First-principles data

Calculations on Sr$_5$Si$_2$N$_6$ [No. 15] with r²SCAN yield a mean electron effective mass of 0.45 m_e.